Calculated properties

PtPd3Ge2Si2 in Pm, No. 6 was studied in LAK, where its density of states N(E) averaged over approximately EF ± 0.4 eV equals 0.288 states/eV per atom.

Cu substituting for Au (9-fold site) in RbAu4In6 in P-6m2 (12.5% Cu) was studied in WC, where its density of states N(E) averaged over approximately EF ± 0.4 eV equals 0.335 states/eV per atom.

Within TPSS, Ag3Bi in Pm-3m, No. 221 (remark: doubtful) is found to have a density of states N(E) averaged over approximately EF ± 0.4 eV of 0.314 states/eV per atom.

Cl replacing S in HfSTe in P-6m2, No. 187 (1-in-8 replacement) was studied in PBE+D3(BJ), where its density of states N(E) averaged over approximately EF ± 0.4 eV equals 0.592 states/eV per atom.

Within LDA, A15 Mo3Ga is found to have a density of states N(E) averaged over approximately EF ± 0.4 eV of 0.439 states/eV per atom.

A neutral Se vacancy defect (next to 2 Sn and 1 Zr) in ZrSnS2Se2 in Pm, No. 6 (calculated in a cell of 24 atoms) was studied in r2SCAN+rVV10, where its density of states N(E) averaged over approximately EF ± 0.4 eV equals 0.129 states/eV per atom.

Within GFN1-xTB (tight binding), Si3CGe2 in P3m1, No. 156 is found to have a density of states N(E) averaged over approximately EF ± 0.4 eV of 0.105 states/eV per atom.

Al replacing Ge in Sr2Ni2SiGe in Pmm2, No. 25 (1-in-4 replacement) was studied in r²SCAN, where its density of states N(E) averaged over approximately EF ± 0.4 eV equals 0.764 states/eV per atom.

TiMoS2Te2 in P-6m2, No. 187 was studied in rev-vdW-DF2 (remark: doubtful), where its density of states N(E) averaged over approximately EF ± 0.4 eV equals 0.588 states/eV per atom.

Zn replacing Al (site 1 of 2) in GaAl2BSb4 in P3m1, No. 156 (1-in-8 replacement) was studied in PBEsol, where its density of states N(E) averaged over approximately EF ± 0.4 eV equals 0.113 states/eV per atom.

NbWO4 in F222, No. 22 was studied in r²SCAN, where its density of states N(E) averaged over approximately EF ± 0.4 eV equals 0.227 states/eV per atom.

Within PBEsol, Ni3AgIn8 in P422 is found to have a density of states N(E) averaged over approximately EF ± 0.4 eV of 0.503 states/eV per atom.